{"formula": "near-interface oxygen vacancy in a-SiO2/a-InGaZnO4, structural model 2", "case": "depth in a-SiO2 = 1.7 Å, relative to interface 1", "xc": "r2SCAN", "remark": "one site in one model; shallow levels aren't counted; includes a wider rearrangement of the stack", "stable charge with the Fermi level at the VBM of amorphous InGaZnO4 [e]": 2, "stable charge with the Fermi level at the CBM of amorphous InGaZnO4 [e]": 0.00}
{"formula": "an O vacancy with added N near the interface of amorphous Al2O3 on amorphous InGaZnO4", "case": "2.0 Å into the amorphous Al2O3 from interface 2", "xc": "HSE06", "remark": "one site in one model; shallow levels aren't counted; its depth differs with its charge", "stable charge with the Fermi level at the VBM of amorphous InGaZnO4 [e]": 3, "stable charge with the Fermi level at the CBM of amorphous InGaZnO4 [e]": 0.00}